Compound & Symmetry & System & Functional & Remark & Result & lab value \\
\hline
oxygen vacancy (V_O) close to the interface between amorphous La2O3 and amorphous SiO2 & - & 1.5 Å into the amorphous SiO2 from interface 2, at a site bonded to 1 La + 2 Si & HSE & one site in one model; includes a wider rearrangement of the stack; not converged with the cell's size; this method missed its lab check & transition level above valence band of amorphous SiO2 (+1/0) 4.80 eV; transition level below conduction band of amorphous SiO2 (+1/0) 2.67 eV & - \\
α-quartz SiO2(0001) with 9.7 geminal silanols per nm² & - & etch step (*O)SiF3 + H(g) → *OH + SiF3(g) (H• breaking the last Si-O back bond, from the O side; once the site has reacted with 1 HF), 1.44 nm² cell & HSE06-D3(BJ)//r²SCAN+rVV10 & - & calculated gap of the thin slab with its surface states (before the step) 7.45 eV; highest occupied level of the slab (before the step, relative to vacuum) -9.12 eV; lowest unoccupied level of the slab (before the step, relative to vacuum) -1.66 eV; calculated gap of the thin slab with its surface states (after the step, with any gaseous product gone) 7.43 eV; highest occupied level of the slab (after the step, with any gaseous product gone, relative to vacuum) -9.07 eV; lowest unoccupied level of the slab (after the step, with any gaseous product gone, relative to vacuum) -1.64 eV & - \\
w-AlN & - & Si–Zr complex (Si_Al–Zr_Al), charge 0, spin 1, about C1 symmetry, nucleus: Al with 4 N at 1.83 to 1.90 Å, 3.21 Å from the atom with the most spin & r²SCAN on HSE06 geometries & the isotropic part lacks core polarization & isotropic ²⁷Al hyperfine coupling a 16.1 MHz; axial ²⁷Al hyperfine coupling b (A∥ = a + 2b) 0.81 MHz & - \\
polar orthorhombic HfO2 & Pca21, No. 29 & substitutional W on the Hf site (W_Hf), net spin 2 μB at charge -2 and 1 μB at charge -3 & HSE & one charge is never the lowest (negative U); such energies were too low in their lab check & vertical photoionization energy (electron release from charge -3) 2.23 eV; vertical emission energy if radiative (hole capture at charge -3) 3.86 eV & - \\
Ta2C & P-3m1, No. 164 & Na hopping between interstitial positions & PBEsol on r²SCAN geometries & not checked against measurements & migration barrier (within the (001) plane) 1.86 eV; upper bound on the migration barrier (in all three dimensions) 4.23 eV; solution energy at the highest saddle (against bulk Na) 10.19 eV & - \\
glassy Ta2O5 & - & reaction Ta-O + H2S → Ta-SH + H-O of one molecule with one Ta-O bond, at one 1.84 Å bond picked for a low transition state, with the attacked Ta bonded to 6 O, and the leaving O to 2 Ta at an angle of 141° to the bond, in the product & r²SCAN+rVV10 & a learned potential made the glass; other bonds change too; the attacked bond doesn't fully break & Bader charge of the attacked Ta 2.94 e; Bader charge of the leaving O -1.28 e; Bader charge of the molecule's S -0.39 e; Bader charge of the transferred H 0.66 e & - \\
zinc-blende GaAs & F-43m & N on As's site next to S on As's site, charge 0, spin 1/2, about Cs symmetry, nucleus: N with 4 Ga at 2.04 to 2.08 Å, part of the defect, 2.08 Å from the atom with the most spin & PBEsol on HSE06 geometries & this charge is never the stable one; probably depends on the cell's size & isotropic ¹⁴N hyperfine coupling a 90.9 MHz; axial ¹⁴N hyperfine coupling b (A∥ = a + 2b) 1.40 MHz; quadrupole coupling eQVzz/h of ¹⁴N -0.26 MHz; net spin on the atom (in its Voronoi cell) 0.073 electrons & - \\
amorphous 2:1:3 indium-gallium-zinc oxide & - & Zn atom (neighbours O at 1.89, 1.91 and 1.99 Å; H at 1.81 Å; nearest metal Ga at 2.96 Å; 1.8 Å from the defect) at an O vacancy holding one H (charge +1; as H on metal; the missing O was bonded to 2 In and 2 Zn; nearest metals Zn at 2.0 Å, In at 2.1 Å, In at 2.4 Å, Zn at 2.5 Å and Zn at 3.5 Å) & LAK ΔSCF on r²SCAN geometries & not checked against measurements; a learned potential made the glass; without the cell's charged background, about 0.2 eV higher per unit of positive charge & core-level Zn 2p binding-energy shift (relative to its element's mean in the defect-free film) 0.53 eV & - \\
ferroelectric orthorhombic (Pca2_1) Hf0.5Zr0.5O2(111) sandwiched between short-circuited Pt(111) electrodes & - & 6 cation planes thick, ordered alloy, fcc Pt strained to fit the film, abrupt single-domain model, polarization counted from cubic fluorite, with Y in place of all the outermost cations and 1/2 O removed for each outermost cation at its top interface, polarized toward the top interface & RPBE on r²SCAN+rVV10 geometries & not checked against measurements; an electrode reconstructed & out-of-plane electric field in the film (negative if it opposes the polarization) 2.3 MV/cm & - \\
gaseous Ni(OH) & - & name: hydroxonickel & G0W0@ωB97X-D3(BJ)//ωB97X-D3(BJ) & not checked against measurements & binding energy of occupied level 7 (counted from the highest, with levels of like energy grouped) 10.1 eV; binding energy of occupied level 8 (counted from the highest, with levels of like energy grouped) 10.4 eV; binding energy of occupied level 9 (counted from the highest, with levels of like energy grouped) 11.4 eV; binding energy of occupied level 10 (counted from the highest, with levels of like energy grouped) 11.9 eV; binding energy of occupied level 11 (counted from the highest, with levels of like energy grouped) 12.2 eV; binding energy of occupied level 12 (counted from the highest, with levels of like energy grouped) 15.1 eV & - \\
Si2N2O & Cmc21 & Al on Si's site next to B on Si's site, charge +1, spin 3/2, about C1 symmetry, nucleus: N with 1 B at 1.59 Å, 1 Si at 1.78 Å and 1 Al at 1.89 Å, with the most spin & HSE & - & net p spin on the atom (in its PAW sphere) 0.535 electrons & - \\
aqueous-phase reaction of Si(OCH3)(OSiH3)3 with H3PO4 to form Si(OCH3)(OSiH3)2(OP(O)(OH)2) and SiH3(OH) & - & undissociated molecules at 1 mol/L in pure water, no explicit solvent & PBE0-D3(BJ)/SMD//B3LYP-D4 & checked against only a few measurements & Gibbs energy of reaction at 25 °C 7.8 kJ/mol & - \\
interstitial H defect near the interface between SiO2 and Si(001) under a 1.5% tensile biaxial strain & - & 1.2 Å into the amorphous SiO2 from interface 1, bonded to 1 Si at charge +1, bonded to 1 H at charge -1 & HSE & one site in one model; one charge is only metastable; includes a wider rearrangement of the stack; its rebonding leaves an atom further out short of a bond; the defect moves or rebonds away from this site; not converged with the cell's size; its depth differs with its charge; this method missed its lab check; includes rebonding & mass-weighted displacement ΔQ between the charge states (+1/-1) 11.9 amu^½ Å & - \\
Co(553) surface & Fm-3m, No. 225 & unreconstructed, vicinal to (111) & RPBE on rescaled PBEsol geometries & not checked against measurements & work function 4.51 eV & Co (fcc, Fm-3m): work function 5 eV \\
reaction Ru(dmbd)(CO)3* + O* → Ru(CO)3* + CH3C(CH2)C(CH3)CH2O* on Ru(10-15) & - & dmbd: 2,3-dimethylbutadiene & RPBE//rev-vdW-DF2 & this method puts whole depositions too far uphill & reaction energy (each species adsorbed separately) -0.19 eV & - \\
reaction Sc(N(CH3)2)3* → Sc(CH3NCH2)(N(CH3)2)2* + H* on Al/Sc-terminated Al3Sc(111) precovered with 10.3 H per nm² & - & 2.03 nm² cell & optB88-vdW//rev-vdW-DF2 & the same calculation in rev-vdW-DF2 missed its lab check on clean surfaces' barriers & energy of the transition state relative to the gas-phase reactant -1.37 eV; energy of the transition state less that on the clean surface, both relative to the gas 0.75 eV & - \\
zinc-blende GaP & - & N–S complex (N_P–S_P), charge 0, spin 1/2, about Cs symmetry, nucleus: Ga with 1 N at 2.03 Å and 3 P at 2.37 to 2.40 Å, 3.33 Å from the atom with the most spin & HSE & this charge is never the stable one; the isotropic part lacks core polarization & isotropic ⁶⁹Ga hyperfine coupling a 330 MHz; axial ⁶⁹Ga hyperfine coupling b (A∥ = a + 2b) 8.26 MHz & - \\
YAG (Y3Al5O12) & Ia-3d & interstitial Cl & r²SCAN & the guest may have taken a host atom's site & Bader charge of the Cl atom (defect charge +2) -0.70 e; Bader charge of the Cl atom (defect charge +1) -0.84 e; Bader charge of the Cl atom (defect charge 0) -0.85 e & - \\
gaseous Hf(SH)3 & - & name: tris(sulfanyl)hafnium & binary-encounter-Bethe (BEB) theory on G0W0 levels//ωB97X-D3(BJ) & not checked against measurements & total electron-impact ionization cross section at 50 eV 17.7 Å²; total electron-impact ionization cross section at 70 eV 17.8 Å²; total electron-impact ionization cross section at 100 eV 16.5 Å²; total electron-impact ionization cross section at 200 eV 12.3 Å²; total electron-impact ionization cross section at 500 eV 6.87 Å²; total electron-impact ionization cross section at 1000 eV 4.09 Å² & - \\
bare Si(100) slab with p(2×2) dimer buckling & - & surface Si atom (bonded to 3 Si, and to N of the adsorbate; 0.4 Å below the adsorbate-free surface's top heavy atom; one of 2 alike) beside intact adsorbed Zr(NEtMe)4, coverage 0.42 per nm² & PBEsol ΔSCF on r²SCAN+rVV10 geometries & its lab check passed, but had no case like this; partly dissociated, with a bond stretched by over 18% & core-level Si 2p3/2 binding energy (from the vacuum level of the adsorbate-free surface, calibrated to one measured line) 104.74 eV; core-level Si 2p3/2 binding-energy shift (relative to the substrate's own line) 0.40 eV & - \\
Cr solute atom at the [1-10]-axis Σ11 symmetric tilt CSL boundary on the (113) plane of fcc Ir & - & one solute atom per 0.86 nm² & GGA-PBEsol & the same calculation in r2SCAN missed its lab check & segregation energy from a substitutional site in bulk Ir (negative if bound) (most stable site) -0.01 eV & - \\
gaseous GaH2(OiPr) & - & name: dihydrido(isopropoxo)gallium & binary-encounter-Bethe (BEB) theory on G0W0 levels//ωB97X-D3(BJ) & this method missed its lab check & peak total electron-impact ionization cross section 14.4 Å² & - \\
beta-Ga2O3 & C2/m & Ir on Ga's site, charge +1, spin 1/2, on the Ga site with 6 O at a mean 2.00 Å, about Cs symmetry, nucleus: Ir with 6 O at 1.95 to 2.04 Å, part of the defect and with the most spin & HSE & transition-metal guests' couplings missed their lab check; the orbital term is left out, and may be large; the isotropic part lacks core polarization; in a test radical the isotropic part was over 25% off the all-electron value & axial ¹⁹³Ir hyperfine coupling b (A∥ = a + 2b) -21.7 MHz & - \\
Pca2_1 Hf0.5Zr0.5O2 (101) slab in vacuum (8 cation layers) & - & polar axis c, Hf and Zr in alternate planes, with 1 × (O added as a peroxide) on each face per 37 Å² cell & r²SCAN+rVV10 & not checked against measurements; it may have no barrier to the lower form; only metastable & mean bond length in cation layer 1 (counted from the polarization's positive face) 2.100 Å; mean bond length in cation layer 2 (counted from the polarization's positive face) 2.141 Å; mean bond length in cation layer 3 (counted from the polarization's positive face) 2.146 Å; mean bond length in cation layer 4 (counted from the polarization's positive face) 2.120 Å; mean bond length in cation layer 5 (counted from the polarization's positive face) 2.125 Å; mean bond length in cation layer 6 (counted from the polarization's positive face) 2.157 Å & - \\
SiH2I2(ads) → SiH2I(ads) + I(ads) on Si-terminated CoSi2(111) at an EtCp precoverage of 3.4 nm⁻² & - & 1.49 nm² cell & r²SCAN+rVV10//rev-vdW-DF2 & the same calculation in rev-vdW-DF2 missed its lab check on clean surfaces' barriers; the layer rearranges into a higher form than its reference, and a lower one may exist; the layer has a lower arrangement that the search missed; a lower path may have been missed; no saddle, and the path may rise further & energy of the proposed path's top above the separately adsorbed products 3.13 eV & - \\
romarchite (SnO) & - & Y–Y complex (Y_Sn–Y_Sn), charge 0, atom: Y with 5 O at 2.10 to 2.26 Å, part of the defect & r²SCAN ΔSCF & such values missed their lab check, which had only other elements; less sure, as charge may have moved towards the hole & core-level Y 3d binding-energy shift (relative to Y on Sn's site at charge +1) -0.92 eV; final-state (screening) part of the Y 3d shift (relative to Y on Sn's site at charge +1) 0.40 eV & - \\
C & Fd-3m, No. 227 & S–C complex (S_C–C_i), charge +1, spin 1/2, about C1 symmetry, nucleus: C with 3 C at 1.43 to 1.53 Å and 1 S at 1.65 Å, 2.19 Å from the atom with the most spin & r²SCAN on HSE06 geometries & - & net spin on the atom (in its Voronoi cell) 0.040 electrons & - \\
[WO2F(OH)2(H2O)]⁻ + e⁻ ⇌ [WOF(OH)4]²⁻ (aq) & - & - & ωB97M-V/C-PCM//B3LYP-D4 with no outer waters and a literature proton hydration energy & the same calculation in ωB97M-V/SMD missed its lab check & standard reduction potential vs SHE -1.35 V & - \\
the sublimation La2(C2H12B2N)6(s) → La2(C2H12B2N)6(g) (C2H12B2N has SMILES [BH3-][N+]([BH3-])(C)C) & - & molecular crystal, space group Pna21, 4 formula units per primitive cell, hypothetical packing copied from the Y analogue & PBE0-D4//rev-vdW-DF2 & the same calculation in rev-vdW-DF2 missed its lab check on differences between like compounds & static sublimation energy (no vibrations) 146.5 kJ/mol; sublimation enthalpy at 298 K (estimated as the static energy minus 2RT) 141.6 kJ/mol; D4 dispersion part of the static sublimation energy 169.7 kJ/mol & - \\
glassy WO3 & - & reaction W-O + HF → W-F + H-O of one molecule with one W-O bond, at one 1.94 Å bond picked as typical, with the attacked W bonded to 6 O, and the leaving O to 2 W at an angle of 121° to the bond & PBE0-D3(BJ) on r²SCAN+rVV10 geometries & a learned potential made the glass; its cells are open ones, with large voids & calculated gap of the cell at Γ (before the molecule comes) 4.34 eV; calculated gap of the cell at Γ (with the molecule beside it, before it reacts) 4.32 eV & - \\
gaseous Ir(C2H4)(CO) & - & name: carbonyl(ethylene)iridium & G0W0@ωB97X-D3(BJ)//ωB97X-D3(BJ) & not checked against measurements & binding energy of occupied level 7 (counted from the highest, with levels of like energy grouped) 9.5 eV; binding energy of occupied level 8 (counted from the highest, with levels of like energy grouped) 11.6 eV; binding energy of occupied level 9 (counted from the highest, with levels of like energy grouped) 13.6 eV; binding energy of occupied level 10 (counted from the highest, with levels of like energy grouped) 15.1 eV; binding energy of occupied level 11 (counted from the highest, with levels of like energy grouped) 15.5 eV; binding energy of occupied level 12 (counted from the highest, with levels of like energy grouped) 16.1 eV & - \\
the reaction AlCl3* → AlCl2* + Cl* on Al-terminated γ-TiAl(110) precovered with 6.6 I per nm² & - & 1.37 nm² cell & harmonic transition-state theory on rev-vdW-DF2 & this method missed its lab check on clean surfaces' barriers; the surface itself rearranges; the barrier may be far too high, as the path may not begin at the reactant's lowest pose; may include a further rebuilding of the surface; may be too fast, as any rise to the separated fragments isn't counted & log10 of the forward rate constant in s⁻¹ (200 °C) 2.4; log10 of the forward rate constant in s⁻¹ (300 °C) 4.0; log10 of the forward rate constant in s⁻¹ (400 °C) 5.2 & - \\